First-principles data

Q: What does r2SCAN+rVV10 with HSE06 band edges give for Co on Pb's site in beta-PbO in Pbcm (in the growth that favours it most)?
A: The defect formation energy ΔHD,q (q = +3, EF = EV) is -0.53 eV, the defect formation energy ΔHD,q (q = +2, EF = EV) is -1.16 eV, the defect formation energy ΔHD,q (q = +1, EF = EV) is -0.44 eV, the defect formation energy ΔHD,q (q = 0, EF = EV) is 1.17 eV, the defect formation energy ΔHD,q (q = -1, EF = EV) is 4.04 eV and the defect formation energy ΔHD,q (q = -2, EF = EV) is 7.40 eV.

Q: What does DFT-r2SCAN give for the (001) Ru₂Si surface in C2/m (Ru termination above Ru and Si)?
A: The shift of the outer Ru atoms toward the vacuum, relative to the slab midplane is -0.12 Å.

Q: What does DFT-HSE06 give for the (010) surface of Cs2SiAs2 in Ibam (ending in Cs over As, from the bulk band edges)?
A: The IP is 2.3 eV.

Task: estimate the r2SCAN+rVV10 result for a random alloy of W(S₁₋ₓOₓ)₂ (x = 0.2565) in R3m.
Answer: V/N 17 Å^3/atom

Q: What does r2SCAN with HSE06 band edges give for P on Si's site in beta-Ca2SiO4 in P21/c (in the growth that favours it most) (remark: further charges may be stable)?
A: The defect formation energy ΔHD,q (q = +1, EF = EV) is -3.56 eV and the defect formation energy ΔHD,q (q = -1, EF = EV) is 6.43 eV.

Q: What does DFT-r2SCAN give for the (100) β-tungsten diphosphide surface (a half layer of WP₂ termination above WP₂)?
A: The workfunction is 4.2 eV.

Task: estimate the DFT-r2SCAN result for the (001) ZnNiCa₂ surface in P2₁/m (Ca termination above Zn).
Answer: tensile surface stress τ averaged over in-plane directions 1.1 N/m

Task: estimate the DFT-r2SCAN result for the (101̄0) VAlLa₃S₇ surface in P6₃ (S termination above S and La, from the bulk band edges).
Answer: EA 3.2 eV